Computed values

| compound | space group | method | theoretical electronic band gap [eV] | lab value |
|---|---|---|---|---|
| 2H-tin(IV) sulfide | P-3m1 | LDA | 1.02 | band gap 2.3 eV (hexagonal) |